oxygen vacancy (V_O) in amorphous indium gallium zinc oxide with In:Ga:Zn = 10:1:1, 177-atom sample no. 7, Fermi level at the conduction band minimum, against ½O2 / HISS (remark: a learned potential made the glass; not checked against measurements) / formation energy at the most stable site (charge +2) 1.98 eV
hydrogen interstitial defect in a-In-Hf-O, In/Hf = 5/1, 155-atom sample no. 6, Fermi level at the conduction band minimum, against ½H2 / DFT-HSE06 (remark: a learned potential made the glass; not checked against measurements; includes a lasting rearrangement of the glass) / formation energy at the most stable site (charge -1, as a hydroxyl beside two trapped electrons) 0.20 eV
hydrogen interstitial defect in a-In-Sn-O, In/Sn = 9/1, 153-atom sample no. 3, Fermi level at the conduction band minimum, against ½H2 / HSE06 (relaxed in HSE06) (remark: a learned potential made the glass; not checked against measurements; includes a lasting rearrangement of the glass) / formation energy at the most stable site (charge -1, as a hydroxyl beside two trapped electrons) 0.68 eV
H at an interstitial site in amorphous In-Si-Zn oxide (In:Si:Zn = 3:1:2 at. ratio), 145-atom sample no. 6, Fermi level at the conduction band minimum, against ½H2 / DD-PBE0 (remark: a learned potential made the glass; not checked against measurements) / formation energy at the most stable site (charge +1) -0.47 eV / formation energy at the most stable site (charge -1, counting only the hydride at -1) 0.04 eV
H at an interstitial site in amorphous In-Al-Zn oxide (In:Al:Zn = 3:1:2 at. ratio), 154-atom sample no. 1, Fermi level at the conduction band minimum, against ½H2 / DD-PBE0 (remark: a learned potential made the glass; not checked against measurements; includes a lasting rearrangement of the glass) / formation energy at the most stable site (charge -1, as a hydroxyl beside two trapped electrons) -0.40 eV